Calculations on the point defect Sn_Y in cubic yttrium oxide (on the Y site with 6 O neighbours at a mean 2.28 Å, net spin 0 μB at charge +1 and 1 μB at charge 0) with HISS (remark: one charge is never the lowest (negative U); from an extrapolated curve; such values missed their lab check) yield an E_rel (q = 0, from the q = +1 geometry) of 1.12 eV and a Huang-Rhys parameter for charge state 0, from the relaxed geometry of charge state +1 of 22.

Calculations on a Hf atom (in C9H24HfN3; bonded to 3 N, and to O of the surface) of the adsorbed product of the step Hf(NEtMe)4 → Hf(NEtMe)3* + NEtMe* on siloxane-terminated α-quartz SiO2(0001) surface (coverage 0.70 per nm²) with r²SCAN ΔSCF on r²SCAN+rVV10 geometries (remark: its lab check passed, but had no case like this; its calibration, in a metal, may not carry over; the product may have lower forms; less sure for a transition metal in a compound) yield a Hf 4f7/2 binding energy (referenced to the vacuum level of the adsorbate-free surface, calibrated to one measured line) of 20.67 eV.

With HSE06 on r²SCAN geometries, we obtain for an O atom (bonded to 1 Ga and 3 Zn; 3.81 Å from the defect) at interstitial H (charge +1; as a hydroxyl; nearest metals In at 2.5 Å, Zn at 2.5 Å, Zn at 2.5 Å, Ga at 2.8 Å and Zn at 3.1 Å) in non-crystalline InGaZnO4 (remark: such values missed their lab check; a learned potential made the glass) an oxygen-17 quadrupolar coupling C_Q of -1.41 MHz.

With HISS, we obtain for a vacancy of Hf next to interstitial H in monoclinic HfO2 in P21/c (net spin 0 μB at charge -1 and 1 μB at charge -2, in a metastable form at charge -2) (remark: a lower electronic state was found; one charge is never the lowest (negative U); one vibration describes it poorly; the host also self-traps holes; from an extrapolated curve; such barriers missed their lab check, and real ones can be far lower) a ΔEb for h⁺ capture (Marcus), initial charge state -2 of 0.18 eV.

Calculations on H_i-Li_Be in wurtzite beryllium oxide (in its lowest form at each charge) with DFT-HSE06 (remark: not checked against measurements) yield a minimum principal component of the elastic dipole tensor for q = 0 (positive = expansive) of 7.4 eV, an intermediate eigenvalue of the elastic dipole tensor in charge state 0 (positive for lattice expansion) of 11.0 eV and a highest principal component of the elastic dipole tensor, P_max (charge state 0, positive for expansion of the host) of 11.2 eV.

With DD-PBE0 on HSE06 geometries, we obtain for Na on Al's site in α-Al2O3 in R-3c (charge +1, spin 3/2, about C3 symmetry, nucleus: Al with 6 O at 1.81 to 2.03 Å, 1.88 Å from the atom with the most spin, mean of 3 alike) (remark: the ground state is unsure; the isotropic part lacks core polarization) an isotropic component of the aluminum-27 hyperfine interaction of -9.95 MHz and a ²⁷Al dipolar hyperfine coupling b (A∥ = a_iso + 2b) of 0.40 MHz.

With LAK + Landauer transport, we obtain for Ni at the Σ19 (331)[1-10] symmetric tilt grain boundary in fcc Cu (substituting for Cu, 0.9 solute atoms per nm²) (remark: the same calculation in r2SCAN missed its lab check on pure metals' clean boundaries; the solute hardly binds there; the solute's site lies off the boundary plane; may not be converged) a solute-induced increase in specific grain boundary resistance of 0.008 fΩ m², an ASR (area-specific resistance) of 0.272 fΩ m², a mean probability of electron backscattering at the interface of 23.9 % and an area-normalized Landauer conductance of 0.8784 ×10¹⁵ S/m².

Calculations on Sc on Zr's site next to Ta on Zr's site in monoclinic ZrO2 in P21/c (in its lowest form at each charge) with HSEsol (remark: not checked against measurements) yield a defect relaxation volume for q = 0 of -4.4 Å3, a rate of change of formation energy with (001) in-plane biaxial tensile strain at charge 0 of 93 meV/% and a strain derivative of the defect formation energy under uniaxial tension along [100], charge state 0 of 23 meV/%.

Calculations on the point defect Sc_Si in beta-silicon carbide (3C polytype, charge 0, spin 1/2, about C3v symmetry) with r²SCAN on HSE06 geometries yield a total spin population on the C atoms of 0.86 electrons, a total spin population on the Sc atoms of 0.11 electrons and a total spin population on the Si atoms of 0.02 electrons.

With DFT-r2SCAN, we obtain for Bi substituting for Ru in amorphous Ru80P20 (mean over sites) (remark: not checked against measurements; a learned potential made the glass) a substitution energy with bulk Bi and bulk Ru as reference states of 1.56 eV.

Calculations on a Ga atom (bonded to 4 O; to 5 O without the defect; 3.49 Å from the defect) at interstitial H (charge -1; as a hydroxyl; nearest metals Ga at 2.6 Å, In at 2.6 Å, In at 2.6 Å, Ga at 3.1 Å and In at 3.2 Å) in amorphous In-Ga oxide (In:Ga = 1:1) with DFT-r2SCAN (remark: not checked against measurements; a learned potential made the glass; it may ionize in a larger cell; metals trap two of the electrons, and in HSE06 such forms are almost never as stable as charge +1; includes a lasting rearrangement of the glass; without the cell's charged background, about 0.2 eV higher per unit of positive charge; with the core hole its sign may differ) yield an initial-state Ga 1s core-level shift (CLS) from the mean Ga binding energy in the defect-free film of 0.10 eV and a defect-induced initial-state shift in the Ga 1s binding energy of the same atom of 0.07 eV.

Calculations on B on Si's site next to La on Hf's site in HfSiO4 in I41/amd (in its lowest form at each charge) with DFT-HSE06 (remark: not checked against measurements) yield a relaxation volume for q = -1, EF at the VBM of 10.8 Å3 and a relaxation volume (charge state -1, electron reservoir at the CBM) of 6.9 Å3.

With LAK on r²SCAN geometries, we obtain for an O atom (bonded to 1 Ga and 2 Zn; to 1 Ga and 3 Zn without the defect; 3.00 Å from the defect) at interstitial H (charge -1; as a hydroxyl; nearest metals Zn at 2.2 Å, Zn at 2.4 Å, Ga at 2.4 Å, Zn at 2.7 Å and Zn at 2.8 Å) in amorphous InGaZnO_x (In/Ga/Zn molar ratio 1/3/6) (remark: such values missed their lab check; a learned potential made the glass; metals trap two of the electrons, and in HSE06 such forms are almost never as stable as charge +1; includes a lasting rearrangement of the glass) an oxygen-17 quadrupolar coupling C_Q of 4.29 MHz.

With ωB97M-V/C-PCM//B3LYP-D4, we obtain for the aqueous oxidation of the Ge-Ge bond of Ge(OH)F2-GeH3 (a cluster model of germanium) by HO2⁻ (3 further explicit waters, etchant at 1 mol/L, multistep oxidation) (remark: this method missed its lab check; B3LYP-D4 and ωB97M-V disagree, so the saddle may be misplaced; probably too high, as this functional overestimates saddles with a long O-O bond; ωB97M-V's barriers for Ge and SiGe are far above those from measured etch rates) a Δ‡G at 25 °C (greatest increase from the reactants or any preceding local minimum, counting those off the path) of 87.0 kJ/mol and a log10 of the reaction rate per bond in 1/s from the Eyring equation at 25 °C with 1 M etchant of -2.5.

With DFT-HSE06, we obtain for Zn_Ga-Cd_Ga in gallium nitride (charge -1, spin 1/2, about C1 symmetry, nucleus: Ga with 4 N at 1.92 to 1.96 Å, 3.54 Å from the atom with the most spin) (remark: the isotropic part lacks core polarization) an isotropic hyperfine parameter a(⁶⁹Ga) of -20.9 MHz and a ⁶⁹Ga anisotropic hyperfine parameter b (A∥ = a + 2b) of 0.42 MHz.

Calculations on the reaction BH2OC(CF3)(CHC(CF3)(O))* → BHOC(CF3)(CHC(CF3)(O))* + H* on Ir(211) with harmonic transition-state theory on optB88-vdW//rev-vdW-DF2 (remark: the same calculation in rev-vdW-DF2 missed its lab check on barriers; a bond is so stretched that an adsorbate may be little more than its pieces; a lower, chelated state may have been missed; the barrier may be far too high, as the path may not begin at the reactant's lowest pose) yield a log10 of the forward rate coefficient in s⁻¹ at 200 °C of 9.6, a log10 of the forward rate coefficient in s⁻¹ at 300 °C of 10.1 and a log10 of the forward rate coefficient in s⁻¹ at 400 °C of 10.4.

With HSE06 on r²SCAN geometries, we obtain for a Ga atom (neighbours O at 1.83, 1.94, 2.03 and 2.06 Å; H at 1.62 Å; nearest metal Ga at 3.06 Å; 1.62 Å from the defect) at an O vacancy holding two H (charge 0; as two H on metals; the missing O was bonded to 3 Ga; nearest metals Ga at 1.6 Å, Ga at 2.0 Å, Ga at 2.1 Å, Ga at 3.0 Å and Ga at 3.6 Å) in non-crystalline Ga2O3 (remark: such values missed their lab check; a learned potential made the glass) a C_Q(⁷¹Ga) of -36.0 MHz and an asymmetry parameter η of the electric field gradient tensor of 0.31.

Calculations on the reaction Ru(cymene)(tmm)* → Ru(cymene)* + tmm* on Ru(0001) precovered with 5.0 H per nm² (1.59 nm² cell, cymene: p-cymene, tmm: trimethylenemethane) with RPBE//rev-vdW-DF2 (remark: the search may have missed a lower arrangement of the layer; the clean surface's value is doubtful; DFT didn't follow the whole path; it binds differently on the clean surface) yield a difference in gas-referenced transition-state energy between the covered and clean surfaces (covered − clean) of -0.48 eV.

Calculations on the reaction Si-O + HCl → Si-Cl + H-O of one molecule with one Si-O bond in Si40O40N18C10H14 model of amorphous SiOCN with 11 at.% hydrogen (at one 1.62 Å bond picked for a low transition state, with the attacked Si bonded to 3 O and 1 N, and the leaving O to 2 Si at an angle of 111° to the bond, in the product) with r²SCAN+rVV10 (remark: the glass is a bond-switching model; the attacked bond doesn't fully break) yield a Si(attacked)–O(leaving) distance of 1.83 angstrom, an interatomic distance from the attacked Si center to the Cl of the reacting molecule of 2.13 angstrom, a distance of the transferred hydrogen atom from the molecule's chlorine atom of 2.46 angstrom and an O(leaving)–H(transferred) distance of 0.98 angstrom.

Calculations on the band of the As-H stretch of AsH2 bonded to Si (the higher in wavenumber of 2 such; one mode per cell) at the reacting site after the step AsH3(g) → AsH2* + H* (at the two atoms of one dimer (bare Si and bare Sn)) on clean Si(001)-2×1 (2.4 nm² cell) with rev-vdW-DF2 (remark: the product may have lower forms) yield a mean internuclear distance r of the bonds taking part in the stretch of 1.540 angstrom.

Calculations on a Ga atom (bonded to 5 O at 1.87 to 2.01 Å) in amorphous InGaZnO_x (In/Ga/Zn molar ratio 3/2/1) (defect-free, quenched sample 8) with DFT-r2SCAN (remark: such values missed their lab check; a learned potential made the glass) yield a C_Q(⁷¹Ga) of -7.5 MHz and an asymmetry parameter η of the electric field gradient tensor of 0.36.

Calculations on Sn on Ga's site next to a vacancy of As in zinc-blende GaAs in F-43m (charge +1, spin 1/2, about Cs symmetry, nucleus: As with 4 Ga at 2.44 to 2.50 Å, 2.5 Å from the atom with the most spin) with DFT-HSE06 (remark: this charge is never the stable one; the isotropic part lacks core polarization; in a test radical the isotropic part was over 25% off the all-electron value) yield a principal HFCC A(⁷⁵As), smallest in magnitude of 106 MHz, an arsenic-75 hyperfine tensor eigenvalue with the middle absolute value of 110 MHz and a ⁷⁵As principal hyperfine coupling constant of largest magnitude of 150 MHz.

Calculations on Be-substituted Pbca ZrO2 (antipolar orthorhombic), Be/(all cations) = 3.12%, compensating O vacancy site fraction = 1.56% (clamped to the polar phase's (111) plane at -2% biaxial strain, in its own lowest orientation, one quasi-random Zr31BeO63 cell) with r²SCAN+rVV10 yield a volume per cation of 33.09 Å3 and a mean in-plane stress (tensile positive) of -5.7 GPa.

Calculations on decomposition of adsorbed Mo(C6H6)2 to adsorbed Mo(C6H6) and adsorbed C6H6 on the Mo(111) surface with harmonic transition-state theory on optB88-vdW//rev-vdW-DF2 (remark: the same calculation in rev-vdW-DF2 missed its lab check on barriers; the path may rise further; only an estimate, as no saddle converged) yield a log10 of the forward rate coefficient in s⁻¹ at 200 °C of -2.6, a log10 of the forward rate coefficient in s⁻¹ at 300 °C of 0.1, a log10 of the forward rate coefficient in s⁻¹ at 400 °C of 2.0, a log10 of the reverse rate constant in s⁻¹ at 300 °C, per site at unit coverages of -35.9 and a reactive sticking coefficient at 300 °C (log10) of -4.2.

With G0W0@ωB97X-D3(BJ)//ωB97X-D3(BJ), we obtain for gaseous BCl(NH2)2 (name: diaminochloroborane) (remark: not checked against measurements) an ionisation energy of occupied level 10, counted from the highest, degenerate levels grouped of 24.9 eV, an ionisation energy of occupied level 11, counted from the highest, degenerate levels grouped of 27.1 eV and an ionisation energy of occupied level 12, counted from the highest, degenerate levels grouped of 28.0 eV.

With PBEsol on r²SCAN geometries, we obtain for Ga substituting for Zr in amorphous Ru50Zr50 (mean over sites) (remark: not checked against measurements; a learned potential made the glass; only 1 site gave a value; sites were chosen for an easy hop of the host's atom) a binding energy of the solute–V_Zr pair at neighbouring sites (positive = bound) of 0.04 eV and a migration barrier into a neighboring Zr vacancy of 0.26 eV.

Calculations on one O guest atom on free-standing monolayer 1H-MoS2 with a top-and-bottom pair of V_S (closest possible) (where it lands) with r²SCAN+rVV10 yield a maximum guest harmonic frequency in the rigid-sheet approximation of 553 cm^-1, a 2nd largest harmonic wavenumber from the guest-only partial Hessian (sheet frozen) of 499 cm^-1 and a 3rd highest harmonic vibrational frequency of the guest (sheet fixed) of 490 cm^-1.

With LDA on PBEsol geometries, we obtain for Pd randomly substituted for Ru in ruthenium aluminide in Pm-3m (11.8 per 100 lattice sites, or 24% of the Ru sites) a density of states at the Fermi level of 0.52 states/(eV atom).

With rev-vdW-DF2, we obtain for the reaction Rh(hfac)(CO)2* → Rh(hfac)(CO)* + CO* on Rh(211) precovered with 5.6 CO per nm² (1.78 nm² cell, hfac: hexafluoroacetylacetonate) (remark: this method missed its lab check on clean surfaces' barriers; it binds differently on the clean surface) a difference in gas-referenced transition-state energy between the covered and clean surfaces (covered − clean) of 1.49 eV.

Calculations on the etch step (*Ge)2(*GeBr)GeBr + MeOH(g) → (*Ge)2(*GeBr)Ge(OCH3) + HBr(g) (MeOH replacing Br) on Ge(100)(2×1) with two Br atoms per dimer (one on each Ge) (1.28 nm² cell) with r²SCAN+rVV10 yield a Δμ per cell along the outward normal (final minus initial surface, any gaseous product removed) of 0.13 e Å.

Calculations on the band of the S-H stretch of hydrogen-bonded SH2 bonded to Zn (the higher in wavenumber of 2 such; one mode per cell) at the reacting site before the step S-H* + MoO2Cl2 → S-MoO2Cl* + HCl on zinc-blende ZnS(110), with one H2S for each top Zn, a third of them split into SH and H (1.2 nm² cell) with r²SCAN+rVV10 (remark: rough for a hydrogen-bonded group) yield a Morse estimate of the anharmonic vibrational wave number of 2064 cm^-1.

With r²SCAN+rVV10, we obtain for a surface Ga atom (bonded to 3 As, and to F of the adsorbate; 2.7 Å below the adsorbate-free surface's top heavy atom) beside reacted NF3 (split into F2N (on As) and F (on Ga and In)) on clean In0.5Ga0.5As(110) surface (coverage 0.69 per nm²) (remark: the alloy is an ordered stand-in; other products may be lower) a distance from Ga to its nearest bonded As neighbour of 2.41 angstrom, a longest Ga–As bond length of 2.46 angstrom and a Ga–F(ads) bond length of 1.88 angstrom.